DFT (r2SCAN) gives the C<sub>O</sub>-H<sub>i</sub> complex in quartz (silicon dioxide) [P3<sub>2</sub>21] (charge 0, C1 symmetry, atom: the defect's C, with 1 H and 2 Si as neighbours) an on-site force constant (stiffest axis, with all other atoms held) of 45.7 eV/Å², an on-site force constant (middle axis, with all other atoms held) of 41.9 eV/Å² and an on-site force constant (softest axis, with all other atoms held) of 7.35 eV/Å². DFT (r2SCAN) predicts that B<sub>i</sub> in m-hafnia (charge +3, C1 symmetry, atom: the defect's B, with 4 O and 3 Hf as neighbours) (remark: the structure may be metastable in r2SCAN) has an on-site force constant (stiffest axis, with all other atoms held) of 41.1 eV/Å², an on-site force constant (middle axis, with all other atoms held) of 34.5 eV/Å² and an on-site force constant (softest axis, with all other atoms held) of 16.0 eV/Å². DFT (r2SCAN) gives Mg on Si's site next to O on N's site in β-Si3N4 [P63/m] (charge -1, Cs symmetry, atom: the defect's O, with 2 Si and 1 Mg as neighbours) an on-site force constant (stiffest axis, with all other atoms held) of 36.2 eV/Å², an on-site force constant (middle axis, with all other atoms held) of 22.2 eV/Å² and an on-site force constant (softest axis, with all other atoms held) of 8.07 eV/Å². DFT (r2SCAN) gives the Cl<sub>C</sub>-O<sub>i</sub> complex in 4H-silicon carbide (4H polytype, charge +3, C1 symmetry, atom: the defect's O, with 1 C and 1 Si as neighbours) (remark: the structure may be metastable in r2SCAN) an on-site force constant (stiffest axis, with all other atoms held) of 54.7 eV/Å², an on-site force constant (middle axis, with all other atoms held) of 15.7 eV/Å² and an on-site force constant (softest axis, with all other atoms held) of 3.84 eV/Å².